Simulation summary

We ran r2SCAN on a dilute As solute in WGe (P213) and found that its heat of solution of As is 0.06 eV, its heat of solution of As at saturation is 0.23 eV, its change of volume by one atom of As is 0.4 Å³ and its excess of the heat at saturation over that from the element is 0.16 eV.
We ran r2SCAN on the (001) surface of TaNb (P42/mmc) and found that its surface energy is 2.54 J/m2.
When the (100) Sr2ZnGe2OSe6 surface (P-42_1m) is calculated with r2SCAN+rVV10, the surface energy is 0.63 J/m2.
When Ca3N2 (Pbcn) is calculated with r2SCAN, the magnetic moment is 0.00 μB/atom.
We ran SCAN on NbMnSi (P-62m) and found that its magnetic moment is 0.00 μB/atom.
When Ba3PbBi4O12 (R-3) is calculated with r2SCAN (remark: with spin-orbit coupling), the energy above competing phases is 42 meV/atom.
We ran r2SCAN on EuBe3O4 (P-62c) and found that its computed band gap is 0.69 eV.
When ScGa2AlO6 (Pna2_1) is calculated with PBE0 (remark: without LO-TO splitting), the highest zone-center phonon is 806 cm-1.